Q: What does PBEsol give for tetragonal CsKVF2Br4 (space group I-4m2) (on the lattice of CsRbVF2Br4) (remark: doubtful)?
A: The mean electron effective mass is 7.86 electron masses.

Task: estimate the SCAN result for rhombohedral Sc2In2GaN5 (space group R3m) (at 20 GPa).
Answer: mean electron effective mass 0.56 electron masses

Q: What does HSE06+D3 give for thiourea (CH4N2S) (space group Pnma) (at 8 GPa)?
A: The mean electron effective mass is 1.11 electron masses.

Task: estimate the SOGGA result for monoclinic BaSrPb2Te4 (space group P2/m).
Answer: mean electron effective mass 0.19 electron masses

Task: estimate the PBEsol result for tetragonal SrY2Cl8 (space group P4/mmm).
Answer: mean electron effective mass 0.96 electron masses

Task: estimate the PBEsol result for triclinic LiSn2Cl5 (space group P1) (+3% biaxial strain in the (001) plane).
Answer: mean electron effective mass 1.13 electron masses

Q: What does SCAN give for orthorhombic Sb2SO6 (space group Ccce) (on the lattice of Sb2SeO6)?
A: The mean electron effective mass is 0.87 electron masses.

Q: What does SCAN give for rhombohedral ZnTlN3O6 (space group R3) (on the lattice of CdTlN3O6) (remark: doubtful)?
A: The mean electron effective mass is 3.90 electron masses.

Task: estimate the HSE06+D3 result for monoclinic Ge2H4O2SSe (space group Pc) (at 2 GPa).
Answer: mean electron effective mass 0.76 electron masses

Q: What does LDA give for triclinic C10H22MgN4O16P4 (space group P-1) (at 8 GPa) (remark: doubtful)?
A: The mean electron effective mass is 5.85 electron masses.

Task: estimate the LAK result for As2S2Se (space group R3m) (-0.5% biaxial strain in the (0001) plane).
Answer: mean electron effective mass 0.20 electron masses

Task: estimate the PBEsol result for RbKZrCl6 (space group I-4) (remark: doubtful).
Answer: mean electron effective mass 2.17 electron masses